DFT results

AsCdP in I2$_{1}$2$_{1}$2$_{1}$
functional: PBEsol, with the gap widened to HSE06's
ε$_{∞}$ (scissor-corrected to the HSE06 gap): 11.3
static relative permittivity ε$_{r}$ with the bandgap opened to match HSE06: 16.4